Simulation summary

r2SCAN meta-GGA predicts that the (011) face of Al₇Cu₅Ca in No. 44 (top layer CaCu₂, then Al and, on the other side, top layer CuAl, then 2 Al) has a γ_avg of 1.39 J/m2 and an isotropic part of the mean tensile surface stress of 1.3 N/m.

r²SCAN with HSE06 band edges predicts that interstitial Li in Li2GeF6 in P42/mnm (in the growth that favours it most) (remark: further charges may be stable) has a ΔE_f(q = +1) with the Fermi energy at the VBM of -4.61 eV.

DD-RSH-CAM gives an O vacancy in alpha-molybdic oxide (Wyck. 4c, x/a = 0.23, y/b = 0.25, z/c = 0.03) (remark: further charges may be stable) a 300 K emission peak width (FWHM) for capture of a VBM hole by the +1 charge state of 0.65 eV.

r2SCAN meta-GGA predicts that the (111) face of L21 ZnCo₂Ge (top layer Zn, then Co) has a vacuum work function of 4.4 eV.

HSE06 hybrid DFT gives the (110) surface of Cs2LiLuCl6 in Fm-3m (ending in half a plane of Cl over Cs2LiLuCl2, from the bulk band edges) an ionisation energy of 8.5 eV.

HSE06 hybrid DFT predicts that a chemically disordered alloy of Y₂.₁₆₇Sc₃.₈₃₃WO₁₂ in No. 148 has an E_c(k ≈ (0.33, 0.5, 0.05)) − E_VBM of 4.79 eV, an E_c(k ≈ (0.53, 0.27, 0.07)) − E_VBM of 4.79 eV, an E_g to the CB edge at the BZ-boundary k-point (0, 1, 0.5) of 4.83 eV and an E_c(k ≈ (0.47, −0.4, 0.17)) − E_VBM of 4.90 eV.

r²SCAN+rVV10 gives the (110) face of Fe₂Rb₄S₅ in No. 2 (top layer Rb, then 2 Rb) a mean in-plane tensile surface stress of 0.2 N/m.

r²SCAN+rVV10 with HSE06 band edges gives S on O's site in beta-V2O5 in P21/m (site 2e at 0.68 0.25 0.0, in equilibrium with the phases into which the crystal would decompose) (remark: further charges may be stable) a ΔE_f(q = +4) with the Fermi energy at the VBM of -4.28 eV, a ΔE_f(q = +3) with the Fermi energy at the VBM of -1.56 eV, a ΔE_f(q = +2) with the Fermi energy at the VBM of -0.11 eV, a ΔE_f(q = +1) with the Fermi energy at the VBM of 2.08 eV and a ΔE_f(q = 0) with the Fermi energy at the VBM of 4.44 eV.

r2SCAN meta-GGA gives the (001) face of GaInCu₂Se₄ in No. 121 (top layer half a plane of Cu, then 2 Se) a surface formation energy of 0.3 J/m2.

HSE06 hybrid DFT gives a neutral I vacancy in rock-salt lithium iodide (charge state 0, unpaired electrons: 1) (remark: this method missed its lab check) a formation energy E_f for μ = ½E(isolated I2) of 3.77 eV.

r²SCAN with HSE06 band edges gives interstitial N in chalcopyrite BeGeN₂ (assuming phase equilibrium with the bulk decomposition products) a ΔE_f(q = +3) with the Fermi energy at the VBM of 3.79 eV, a ΔE_f(q = +2) with the Fermi energy at the VBM of 3.66 eV, a ΔE_f(q = +1) with the Fermi energy at the VBM of 4.26 eV, a ΔE_f(q = 0) with the Fermi energy at the VBM of 6.40 eV and a ΔE_f(q = -1) with the Fermi energy at the VBM of 9.31 eV.

r²SCAN+rVV10 gives the (105) face of Ga₂InAg₃Se₆ in No. 82 (top layer Se, then Ga and Se, from the bulk band edges) an ionisation energy of 5.7 eV.